Computed values

* amorphous In-Ga mixed oxide with a molar In-to-Ga ratio of 1:5, O atom (bonded to 3 Ga at 1.82 to 1.93 Å), pristine, quenched model 8: LAK on r2SCAN geometries (remark: such values missed their lab check; a learned potential made the glass) ¹⁷O quadrupole coupling C_Q (eQV_zz/h) 5.24 MHz
* c-boron nitride, Cr substituting for B, charge 0, spin 3/2, about C2v symmetry, nucleus: B with 4 N at 1.49 to 1.58 Å, 2.64 Å from the atom with the most spin, mean of 2 alike: HSE06 (remark: in a test radical the isotropic part was over 25% off the all-electron value) isotropic component of the boron-11 hyperfine interaction 2.41 MHz, dipolar hyperfine coupling T of ¹¹B (A∥ = a_iso + 2T) 1.23 MHz
* an O vacancy near the interface of Al2O3/SiO2 on Si(001), 1.4 Å into the amorphous SiO2 from interface 4, the lower (001) face of Si against SiO2, at a site bonded to 2 Si: HISS (remark: one site in one model; a metastable level in HSE06; includes a wider rearrangement of the stack; the same calculation in HSE06 missed its lab check) defect level (+2/+1) above E_V of silicon 0.37 eV
* amorphous In-Zn mixed oxide with a molar In-to-Zn ratio of 5:1, O atom (bonded to 4 In at 2.12 to 2.63 Å), pristine, quenched model 4: LAK on r2SCAN geometries (remark: such values missed their lab check; a learned potential made the glass) ¹⁷O quadrupole coupling C_Q (eQV_zz/h) 2.91 MHz
* isolated Nb adatom at a close-packed step edge of W(110): PBEsol (remark: the same calculation in r2SCAN+rVV10 missed its lab check on metal adatoms) E_ads at the step foot (vs. free atom, negative = bound) -7.988 eV
* Ru on an Al site at the Σ9 (221)[1-10] symmetric tilt grain boundary of CsCl-structured NiAl, energetically preferred site, 0.74 nm² of boundary area per solute atom: r2SCAN solute-to-nearest-Al distance for the Ru solute 2.51 Å, solute-to-nearest-Ni distance for the Ru solute 2.56 Å, Bader charge of solute Ru -1.71 e, atomic magnetic moment of the Ru solute, Hirshfeld partitioning 0.00 μ_B, Voronoi polyhedral volume of the Ru solute atom 13.2 Å^3
* a single Co adatom on Al(110): transition-state theory on r2SCAN+rVV10 (remark: this method missed its lab check on barriers; the adatom is metastable, as it's lower once it enters or rearranges the surface; the prefactor is assumed, and may be tenfold off) k_hop,2 per path, second-easiest direction (T = 25 °C) 3.1e-17 s⁻¹, k_hop,2 per path, second-easiest direction (T = 100 °C) 2.4e-11 s⁻¹, k_hop,2 per path, second-easiest direction (T = 250 °C) 0.00012 s⁻¹, k_hop,2 per path, second-easiest direction (T = 400 °C) 0.66 s⁻¹
* H2O2* dissociation to 2 OH* on Ir(111) pre-covered with 7.8 Cl atoms/nm², 1.03 nm² surface supercell: optB88-vdW//rev-vdW-DF2 (remark: not checked against measurements; the layer rearranges into a higher form than its reference, and a lower one may exist; the search may have missed a lower arrangement of the layer) reaction energy relative to isolated adsorbed species, without coadsorbate interactions -1.89 eV
* β-gallium oxide, defect pair of Mg substituting for Ga and N substituting for O, charge 0, on the O site with 3 Ga at 1.84 to 1.94 Å and the Ga site with 6 O at 1.94 to 2.07 Å, atom: Mg with 5 O at 2.00 to 2.13 Å and 1 N at 2.12 Å, part of the defect: r2SCAN ΔSCF (remark: such values missed their lab check, which had only other elements; the frozen core may make Mg's shifts 10 to 20% too large) Mg 2p core-level binding energy shift relative to substitutional Mg on the Ga site in charge state -1 0.24 eV, initial-state component of the Mg 2p XPS chemical shift, referenced to magnesium substituting for gallium in the -1 charge state 0.30 eV, core-hole screening contribution to the Mg 2p binding-energy shift with respect to substitutional Mg_Ga with charge -1 -0.06 eV
* 4-atom tin cluster adsorbed on the α-cristobalite SiO2(101) surface bearing 2.4 trimethylsiloxy and 2.4 OH groups per nm², most stable configuration found, no reaction with the surface: PBEsol (remark: the same calculation in r2SCAN+rVV10 missed its lab check; an atom lies within the surface; includes the cost of raising sunken adatoms to the surface) binding energy per atom relative to isolated adatoms (positive = bound) 2.00 eV
* α-alumina, C substituting for O, total magnetic moment 0 μB for q = +4 and 1 μB for q = +3: r2SCAN (remark: it has rearranged away from the named sites; the same atoms are lower as another defect; an unsure charge correction; this method missed its lab check) trap level E_t − E_v (4+/3+) 0.60 eV, trap depth E_c − E_t (4+/3+) 6.55 eV
* diffusion of the interstitial C along the coincidence interface of IrAl(110) with O-terminated α-quartz SiO2(0001), 10:6 surface unit cells, twist angle 0°, in-plane strain in SiO2 of 1.4% and -0.6%: PBEsol (remark: the same calculation in r2SCAN missed its lab check; an idealized interface) [001] migration barrier 2.59 eV, [1-10] migration barrier 2.27 eV, lowest activation energy for migration along the boundary minus that in the bulk 2.05 eV, migration barrier in the easiest direction minus the bulk's, plus the segregation energy -2.57 eV
* six-coordinated surface site of ScF3(100), ligand transfer F* + BCl3 → Cl* + BFCl2, which hands Cl to a top Sc atom (originally bonded to 6 F), surface unit cell of 1.62 nm²: transition-state theory on rev-vdW-DF2//r2SCAN+rVV10 (remark: r2SCAN+rVV10 missed its lab check on barriers; the products lie above the transition state) log10 of the rate constant (s⁻¹) from the adsorbed state at 150 °C 9.8, log10 of the rate constant (s⁻¹) from the adsorbed state at 250 °C 10.5, log10 of the rate constant (s⁻¹) from the adsorbed state at 350 °C 10.9
* amorphous In-Zn mixed oxide with a molar In-to-Zn ratio of 1:2, metal with a share of the trapped electrons at an O vacancy holding one H (charge -1; with two electrons trapped on metals): HSE06 on r2SCAN geometries (remark: such values missed their lab check, which had only other elements; a learned potential made the glass; most sites may ionize in a larger cell; some sites include a lasting rearrangement of the glass; most sites are probably less stable than at charge +1) ¹¹⁵In NMR quadrupolar coupling magnitude abs(C_Q), averaged over 21 In sites 274 MHz, min. absolute ¹¹⁵In QCC (C_Q, 21 In sites) 170 MHz, ¹¹⁵In nuclear quadrupole coupling constant C_Q (absolute value, maximum over 21 indium sites) 438 MHz, ¹¹⁵In NQCC (C_Q) magnitude scatter (1σ, N = 21 In sites) 66 MHz, mean magnitude of the ¹¹⁵In quadrupolar coupling constant C_Q over the 6 sites coordinated by 3 O 323 MHz, mean magnitude of the ¹¹⁵In quadrupolar coupling constant C_Q over the 10 sites coordinated by 4 O 247 MHz
* non-crystalline InGaZnO4, O atom (bonded to 2 In, 1 Ga and 1 Zn; 2.41 Å from the defect) at an O vacancy holding one H (charge -1; as H on metal; the missing O was bonded to 3 In; nearest metals In at 1.7 Å, In at 1.8 Å, In at 2.2 Å, Zn at 3.1 Å and In at 3.2 Å): LAK on r2SCAN geometries (remark: such values missed their lab check; a learned potential made the glass; it may ionize in a larger cell; metals trap two of the electrons, and in HSE06 such forms are almost never as stable as charge +1) ¹⁷O quadrupole coupling C_Q (eQV_zz/h) -1.38 MHz
* CH3CH on Al-terminated Ni2Al3(10-11): rev-vdW-DF2 (remark: this method missed its lab check) formation energy (reference species: CH4(g), H2(g)) 0.91 eV
* amorphous Ga-Zn mixed oxide with a molar Ga-to-Zn ratio of 1:2, Zn atom (bonded to 4 O; 3.71 Å from the defect) at an O vacancy holding one H (charge -1; as H on metal; the missing O was bonded to 1 Ga and 3 Zn; nearest metals Zn at 1.7 Å, Ga at 1.9 Å, Zn at 1.9 Å, Zn at 2.0 Å and Zn at 3.5 Å): HSE06 on r2SCAN geometries (remark: such values missed their lab check; a learned potential made the glass; it may ionize in a larger cell; metals trap two of the electrons, and in HSE06 such forms are almost never as stable as charge +1) QCC C_Q for Zn-67 19.7 MHz
* the reaction HCOOH* → HCO* + OH* on Ru(10-15) precovered with 5.9 C2H5 per nm², 1.35 nm² cell: RPBE//rev-vdW-DF2 (remark: the layer rearranges into a higher form than its reference, and a lower one may exist; the layer rearranges into a lower form than its reference; the layer has a lower arrangement that the search missed; the barrier may be too high, as the path starts above the reactants' lowest state; the search may have missed a lower arrangement of the layer) reverse barrier referenced to the products adsorbed separately 1.34 eV
* freestanding HfO2 membrane with (001) faces and 6 cation layers, derived from the antipolar orthorhombic Pbca polymorph, indexed on a 10.0 × 5.2 × 5.0 Å cell, clean surfaces, 1 Ti substituting for Hf per 52 Å² cell, dopants in the central layers: r2SCAN+rVV10 (remark: not checked against measurements) mean doping-induced bond-vector change in cation layer 1 from the surface, averaged over both faces 0.02 Å, mean doping-induced bond-vector change in cation layer 2 from the surface, averaged over both faces 0.03 Å, mean doping-induced bond-vector change in cation layer 3 from the surface, averaged over both faces 0.04 Å
* amorphous In-Ga-Zn oxide (In:Ga:Zn = 3:2:1), O atom (bonded to 1 In and 2 Ga; to 2 In and 2 Ga without the defect; 2.32 Å from the defect) at an O vacancy holding two H (charge 0; as two H on metals; the missing O was bonded to 2 In, 1 Ga and 1 Zn; nearest metals Zn at 1.7 Å, Ga at 2.0 Å, In at 2.8 Å, In at 2.8 Å and In at 3.2 Å): r2SCAN (remark: not checked against measurements; a learned potential made the glass; includes a lasting rearrangement of the glass; with the core hole its sign may differ) initial-state O 1s core-level binding energy shift relative to the O average in the defect-free film 0.41 eV, initial-state chemical shift of the O 1s XPS binding energy from the same atom's defect-free value -0.19 eV
* amorphous In-Ga mixed oxide with a molar In-to-Ga ratio of 1:1, O atom (bonded to 3 In and 1 Ga; 2.99 Å from the defect) at interstitial H (charge -1; as H on metal; nearest metals In at 1.8 Å, Ga at 2.9 Å, Ga at 3.0 Å, Ga at 3.2 Å and Ga at 3.3 Å): r2SCAN (remark: such values missed their lab check; a learned potential made the glass; usually not the lowest form at this charge) ¹⁷O quadrupole coupling C_Q (eQV_zz/h) -0.70 MHz, quadrupolar asymmetry 0.64
* amorphous In-Zn oxide (In:Zn = 1:1), O atom (bonded to 2 In and 1 Zn; 2.68 Å from the defect) at an O vacancy holding two H (charge +2; as one H on metal and a hydroxyl; the missing O was bonded to 2 In and 2 Zn; nearest metals Zn at 1.9 Å, In at 2.1 Å, Zn at 2.6 Å, In at 3.0 Å and In at 3.6 Å): r2SCAN (remark: such values missed their lab check; a learned potential made the glass) ¹⁷O quadrupole coupling C_Q (eQV_zz/h) 2.40 MHz, quadrupolar asymmetry 0.41
* hafnium on the gallium site near the interface of a-HfO2 on a-InGa3Zn2O8, layer: amorphous InGa3Zn2O8, distance from interface 1: 1.3 Å, bonded atoms: 5 O: TASK (remark: one site in one model; shallow levels aren't counted; includes a wider rearrangement of the stack) only stable charge state within the gap of amorphous InGa3Zn2O8 1 e
* step in which adsorbed Hf(NH2)I3 and adsorbed H react to give adsorbed Hf(NH2)I2 and adsorbed HI on Hf/N-terminated HfN(100): harmonic transition-state theory on optB88-vdW//rev-vdW-DF2 (remark: the same calculation in rev-vdW-DF2 missed its lab check on barriers; freeing the products takes more than this barrier; a reactant or product has no intact minimum) log10 of the forward rate constant in s⁻¹ at 200 °C, per site at unit coverages -15.6, log10 of the forward rate constant in s⁻¹ at 300 °C, per site at unit coverages -10.5, log10 of the forward rate constant in s⁻¹ at 400 °C, per site at unit coverages -6.9